amorphous InGaZnO_x (In/Ga/Zn molar ratio 5/1/3), O atom (bonded to 4 Zn; 2.81 Å from the defect) at an O vacancy holding one H (charge +1; as H on metal; the missing O was bonded to 2 In and 2 Zn; nearest metals Zn at 1.7 Å, In at 2.5 Å, In at 2.7 Å, Zn at 2.8 Å and Ga at 3.1 Å)
functional: DFT-r2SCAN
remark: such values missed their lab check; a learned potential made the glass; includes a lasting rearrangement of the glass
¹⁷O quadrupole coupling constant (C_Q): 2.37 MHz
η<sub>Q</sub>: 0.21